crystal, symmetry, case, theory, remark, result, experimental value
tetragonal Pd₃Au, I4/mmm, (100) in-plane biaxial strain of -2.25%, HSE12, without LO-TO splitting, maximum zone-center phonon frequency (no LO-TO splitting) 194 cm^-1, -
gupeiite (triiron silicide), -, -, DFT (r2SCAN), -, N(E) within ~0.2 eV of E_F 0.719 states/eV per atom; ⟨v_F⟩ 4.089 10⁵ m/s; DOS spin polarization near E_F -43.01 %; maximum spin magnetic moment on a single atom 2.659 Bohr magnetons, "ordered moment = 2.2 μB (D0_3 (AlFe3 type), for Fe, 0 K, C site)"
CaPdPtGe2, I-4m2, -, HSE12s+SOC, -, N(E) within ~0.2 eV of E_F 0.421 states/eV per atom, -
rhombohedral Mg₂AlGa₃O₈, R-3m, -, DFT (r2SCAN), -, unit-cell edge length a 5.870 Å; cell parameter along the c axis 14.26 Å; crystallographic density D_x 4.833 g/cc; mean nearest-neighbour distance 1.948 Å; shortest center-to-vertex distance in the Al coordination polyhedron 1.934 Å; maximum first-shell Al–neighbour separation r_max 1.934 Å, -
tetragonal Be₃ZnO₄, I-42m, -, DFT (PBEsol), -, mean atomic volume 8.0 Å³/atom, -
rhombohedral BeZn₄S₄Te, R3m, -, HISS, -, mean atomic volume 20.2 Å³/atom, -
trigonal scandium oxysulfide, P-3m1, (0001) in-plane biaxial strain of +3%, MACE-MPA-0+D3(BJ) (machine-learned potential), -, elastic strain energy 19.28 meV per atom; average in-plane stress (tensile positive) 7.423 GPa, -
rhombohedral SnGe₃, R3m, (0001) in-plane biaxial strain of -0.5%, vdW-DF3-opt2, -, N(E) within ~0.2 eV of E_F 0.074 states/eV per atom, -
tetragonal LaCu₂BiO₂Se₂, P4mm, (100) in-plane biaxial strain of +1%, hybrid DFT (HSE06), -, mean atomic volume 18.0 Å³/atom, -
cubic La₃CoSn, Pm-3m, (111) in-plane biaxial strain of -1.6%, HISS+SOC, -, mean atomic volume 28.7 Å³/atom, -
cubic MgHf₃C₄, Pm-3m, -, MACE-MPA-0 (machine-learned potential), -, shear modulus (VRH average) 136.6 GPa; Young's modulus E in the Hill approximation 337.4 GPa; C11 425.6 GPa; C12 105.0 GPa; C44 122.8 GPa; isotropic Poisson ratio (VRH) 0.235, -
rhombohedral Pd₃Te₂, R32, -, TM, -, mean atomic volume 20.8 Å³/atom, -
hexagonal Ti₆LiAs₂, P-62m, -, hybrid DFT (HSE06), without LO-TO splitting, maximum zone-center phonon frequency (no LO-TO splitting) 619 cm^-1, -
tetragonal LaNb₂Al₄, I4/mmm, -, DFT (PBEsol), -, C33 154.9 GPa; C44 47.24 GPa; isotropic Poisson ratio (VRH) 0.273; longitudinal sound speed in the polycrystalline material 5.830 km s⁻¹; polycrystalline shear wave velocity 3.258 km s⁻¹; Debye temperature from elastic wave velocities 405.3 K, -
cubic VW, Pm-3m, -, DFT (PBEsol), -, N(E) within ~0.4 eV of E_F 0.857 states/eV per atom, -
trigonal Ta₂WNb₂C₅, P3m1, -, PET-OMat-S (machine-learned potential), -, shear modulus (VRH average) 134.1 GPa; Young's modulus E in the Hill approximation 348.8 GPa; C11 489.1 GPa; C12 186.1 GPa; C13 157.2 GPa; C33 660.2 GPa, -
cubic Si₄GeC₃, P-43m, (001) in-plane biaxial strain of -0.8%, PET-MAD-S 1.6 (machine-learned potential), -, elastic strain energy 1.769 meV per atom; average in-plane stress (tensile positive) -2.764 GPa, -
rhombohedral Fe₇Co, R-3m, -, DFT (r2SCAN), -, mean atomic volume 11.6 Å³/atom, -
rhombohedral In₃Te, R-3m, -, DFT (r2SCAN), -, formation energy from the elements -0.18 eV per atom, -
monoclinic Ba₂Sb₂O₅, P2₁/c, -, DFT (r2SCAN), -, crystallographic density D_x 6.122 g/cc; mean nearest-neighbour distance 2.120 Å; unit-cell edge length a 7.212 Å; lattice parameter b 7.577 Å; cell parameter along the c axis 5.965 Å; conventional unit cell angle β 95.47 °, -
defect chalcopyrite cobalt thiogallate, -, -, DFT (LDA), -, mean atomic volume 19.1 Å³/atom, -
Hf3STe4Se, P1, -, r2SCAN+D3(BJ), -, crystallographic density D_x 7.350 g/cc; mean nearest-neighbour distance 2.700 Å; unit-cell edge length a 6.713 Å; lattice parameter b 6.723 Å; cell parameter along the c axis 7.638 Å; mean separation ⟨d⟩ between selenium and its 3 closest neighbors 2.667 Å, -
Sr5CaGe2O2, I4/mmm, -, r2SCANh, -, mean atomic volume 24.8 Å³/atom, -
tetragonal HfZr₅Rh₄Cu₂, I4mm, (110) in-plane biaxial strain of +1.5%, DFT (r2SCAN), -, lowest q = 0 optical phonon frequency ν_opt (minus sign if imaginary) 27.71 cm^-1, -